{"formula": "Sc6Ir5Pt", "sg": "Cmmm", "case": "neutral Sc vacancy (next to 7 Ir, 1 Pt and 6 Sc), 36-atom cell", "xc": "DFT-r2SCAN", "mean outward shift of the defect site's first shell of neighbours [Å]": -0.023, "largest shift of a host atom [Å]": 0.151}
{"formula": "ZrMnZn4", "sg": "F-43m", "case": "neutral antisite Mn on the Zn sublattice, 24-atom host supercell", "xc": "DFT-r2SCAN", "mean outward shift of the defect site's first shell of neighbours [Å]": 0.000, "largest shift of a host atom [Å]": 0.038}
{"formula": "SrNi2As2O8", "sg": "R-3", "case": "neutral vacant O site (4-fold site), 52-atom host supercell", "xc": "DFT-r2SCAN", "remark": "doubtful: the result may have an error that comes from the set-up or the analysis", "mean outward shift of the defect site's first shell of neighbours [Å]": -0.186}
{"formula": "BaCrNiAs2", "sg": "I-4m2", "case": "neutral vacant Ba site, 25-atom host supercell", "xc": "DFT-PBEsol", "mean outward shift of the defect site's first shell of neighbours [Å]": 0.016, "largest shift of a host atom [Å]": 0.182}